First-principles data

We ran WC on K₃TaNb₂O₉ (space group Cm, No. 8) (remark: doubtful: it includes the strain energy of another functional's geometry) and found that its formation energy from the elements is -2.66 eV/atom.
When Pb₃HfNb₂O₉ (space group P4/mmm, No. 123) is calculated with SevenNet-l3i5 (machine-learned potential), the formation energy from the elements is -2.13 eV/atom.
We ran MACE-MPA-0 (machine-learned potential) on Mn₃SnC (space group Pm-3m, No. 221) and found that its formation energy from the elements is -0.10 eV/atom.
We ran PBE+U on Hg₂Fe₂OF₆ (space group Fd-3m, No. 227) and found that its formation energy from the elements is -2.02 eV/atom.